Simulation summary

Calculations on Zr2InC in R3m with HSE06 yield a formation energy of -0.8 eV atom⁻¹.
Calculations on Mg2V2I3Br5 in Cm with HSE06+D3(BJ) (remark: not the ground state; doubtful) yield a conduction-band effective mass of 0.50 m_0.
Calculations on In2AlGaTe2Se2 in P1 with PBEsol yield a bulk modulus B of 24 GPa.
Calculations on Al3Rh in No. 63 with rMS-RPBEl yield a density of states within about 0.2 eV of the Fermi energy of 0.361 states/eV per atom.
Calculations on Al3Ir4Mo in No. 123 with r2SCAN+rVV10 yield a density of states within about 0.2 eV of the Fermi energy of 0.659 states/eV per atom.
Calculations on Au2RbK2CsP2 in No. 6 (biaxial ε_∥ = +1%, (001) plane) with r²SCAN yield a strain energy of 0.397 meV atom⁻¹ and an average in-plane stress (σ_xx + σ_yy)/2 (tensile > 0) of 0.199 GPa.
Calculations on HgCu2LaSi in No. 107 with HSE06 yield a softest optical mode frequency at q = 0 (negative if unstable) of 52.00 cm^-1.
With r2SCAN+rVV10, we obtain for ordered Zr0.5Ti0.5Te2 in No. 10 (biaxial ε_∥ = +2.4%, (100) plane) a density of states within about 0.2 eV of the Fermi energy of 0.320 states/eV per atom.